monoclinic ZrO2, Y_{Zr}-Y_{Zr} associate, charge -1, spin 1/2, about C1 symmetry, nucleus: O with 3 Zr at 2.06 to 2.17 Å, 2.69 Å from the atom with the most spin / hybrid DFT (HSE06) (remark: this charge is never the stable one) / ¹⁷O principal hyperfine coupling constant (smallest in magnitude): -0.97 MHz / principal component of A(¹⁷O) with the second-largest magnitude: -1.43 MHz / oxygen-17 hyperfine interaction tensor eigenvalue farthest from zero: -39.0 MHz / core spin-polarisation contribution to A_iso(¹⁷O): 10.7 MHz
ferroelectric orthorhombic HfO2, W_{Hf} center, charge -3, spin 1/2, about C1 symmetry, nucleus: O with 1 W at 2.03 Å and 3 Hf at 2.04 to 2.86 Å, 2.03 Å from the atom with the most spin / hybrid DFT (HSE06) (remark: the electron may be partly the host's own) / ¹⁷O principal hyperfine coupling constant (smallest in magnitude): 6.33 MHz / principal component of A(¹⁷O) with the second-largest magnitude: 9.69 MHz / oxygen-17 hyperfine interaction tensor eigenvalue farthest from zero: -12.5 MHz / core spin-polarisation contribution to A_iso(¹⁷O): 3.55 MHz